Calculated properties

* Ca2 Si2 Sr1 Zn2 [R3̄m]: r2SCAN+rVV10 unscreened free-electron (Drude) plasma energy 1.57 eV, lowest principal unscreened plasma frequency 1.51 eV, lowest plasmon energy 12.04 eV, solar absorptivity of the opaque material 55 %, luminous transmittance T_lum for a 10 nm thin film 28 %, spectral width of the hyperbolic regime 0.00 eV
* Ca1 Ga5 Pd3 [Cmcm]: r2SCAN unscreened free-electron (Drude) plasma energy 4.22 eV, lowest principal unscreened plasma frequency 2.80 eV, lowest plasmon energy 13.75 eV, Q_LSP (−ε′/ε″) at 633 nm 0.56, solar absorptivity of the opaque material 35 %, luminous transmittance T_lum for a 10 nm thin film 30 %
* Ag3 Pd1 Zn4 [Pmna]: r2SCAN unscreened free-electron (Drude) plasma energy 6.60 eV, lowest principal unscreened plasma frequency 6.17 eV, lowest plasmon energy 9.35 eV, Q_LSP (−ε′/ε″) at 633 nm 1.3, solar absorptivity of the opaque material 23 %, luminous transmittance T_lum for a 10 nm thin film 32 %
* Ag1 Nb2 S4 Sn1 [P3̄m1]: r2SCAN unscreened free-electron (Drude) plasma energy 3.46 eV, lowest principal unscreened plasma frequency 1.66 eV, lowest plasmon energy 19.80 eV, solar absorptivity of the opaque material 58 %, luminous transmittance T_lum for a 10 nm thin film 45 %, spectral width of the hyperbolic regime 0.33 eV
* Pd5 Sc2 Sn1 [Pbam]: r2SCAN unscreened free-electron (Drude) plasma energy 3.01 eV, lowest principal unscreened plasma frequency 2.70 eV, lowest plasmon energy 10.92 eV, solar absorptivity of the opaque material 45 %, luminous transmittance T_lum for a 10 nm thin film 21 %, spectral width of the hyperbolic regime 0.00 eV
* Cu2 La3 Pd3 [Cmcm]: r2SCAN unscreened free-electron (Drude) plasma energy 2.32 eV, lowest principal unscreened plasma frequency 1.83 eV, lowest plasmon energy 10.02 eV, Q_LSP (−ε′/ε″) at 633 nm 0.22, solar absorptivity of the opaque material 43 %, luminous transmittance T_lum for a 10 nm thin film 33 %
* Al1 Ga5 [I4/mcm]: r2SCAN unscreened free-electron (Drude) plasma energy 8.43 eV, lowest principal unscreened plasma frequency 7.65 eV, lowest plasmon energy 13.83 eV, Q_LSP (−ε′/ε″) at 633 nm 1.8, solar absorptivity of the opaque material 12 %, luminous transmittance T_lum for a 10 nm thin film 9 %
* Ru2 Ta1 Zn1 [Fm3̄m]: r2SCAN unscreened free-electron (Drude) plasma energy 4.85 eV, lowest plasmon energy 15.74 eV, solar absorptivity of the opaque material 47 %, luminous transmittance T_lum for a 10 nm thin film 18 %, mean ε2 over 800–2500 nm (interband only, no Drude term) 14
* Ag2 Al1 Ba1 [P6₃/mmc]: r2SCAN unscreened free-electron (Drude) plasma energy 5.01 eV, lowest principal unscreened plasma frequency 1.99 eV, lowest plasmon energy 2.96 eV, spectral width of the transmission window above the plasmon 0.00 eV, Q_LSP (−ε′/ε″) at 633 nm 0.94, solar absorptivity of the opaque material 36 %
* N3 S1 Ti4 [P6₃/mmc]: r2SCAN unscreened free-electron (Drude) plasma energy 3.73 eV, lowest principal unscreened plasma frequency 3.06 eV, lowest plasmon energy 16.03 eV, Q_LSP (−ε′/ε″) at 633 nm 1.2, solar absorptivity of the opaque material 33 %, luminous transmittance T_lum for a 10 nm thin film 35 %
* La2 Pt1 Te1 [R3̄m]: r2SCAN+rVV10 unscreened free-electron (Drude) plasma energy 2.36 eV, lowest principal unscreened plasma frequency 1.65 eV, lowest plasmon energy 12.90 eV, solar absorptivity of the opaque material 59 %, luminous transmittance T_lum for a 10 nm thin film 64 %, spectral width of the hyperbolic regime 0.00 eV
* Ge1 Mn1 Y1 [Pnma]: r2SCAN unscreened free-electron (Drude) plasma energy 1.15 eV, lowest plasmon energy 15.31 eV, solar absorptivity of the opaque material 52 %, luminous transmittance T_lum for a 10 nm thin film 27 %, mean ε2 over 800–2500 nm (interband only, no Drude term) 24
* ScNbSb [I4/mmm]: r2SCAN unscreened free-electron (Drude) plasma energy 3.48 eV, lowest principal unscreened plasma frequency 3.25 eV, lowest plasmon energy 17.45 eV, Q_LSP (−ε′/ε″) at 633 nm 0.12, solar absorptivity of the opaque material 46 %, luminous transmittance T_lum for a 10 nm thin film 29 %
* Ti6Al2C [Fm-3m]: r2SCAN unscreened free-electron (Drude) plasma energy 1.95 eV, lowest plasmon energy 16.43 eV, solar absorptivity of the opaque material 46 %, luminous transmittance T_lum for a 10 nm thin film 23 %, mean ε2 over 800–2500 nm (interband only, no Drude term) 35
* Ba1 Te3 Ti1 [C222₁]: r2SCAN+rVV10 unscreened free-electron (Drude) plasma energy 1.53 eV, lowest principal unscreened plasma frequency 1.04 eV, lowest plasmon energy 0.72 eV, spectral width of the transmission window above the plasmon 0.00 eV, solar absorptivity of the opaque material 63 %, luminous transmittance T_lum for a 10 nm thin film 42 %
* CrMnCoGa [F-43m]: r2SCAN unscreened free-electron (Drude) plasma energy 4.32 eV, lowest plasmon energy 5.67 eV, solar absorptivity of the opaque material 51 %, luminous transmittance T_lum for a 10 nm thin film 21 %, mean ε2 over 800–2500 nm (interband only, no Drude term) 8.7